First-principles data

trigonal PtTiSnSe6 (space group P312, No. 149) by LDA (remark: doubtful: it includes the strain energy of another functional's geometry) → formation energy referenced to the P-31m phases of SnPt2Se6 and SnTi2Se6 59.02 meV/atom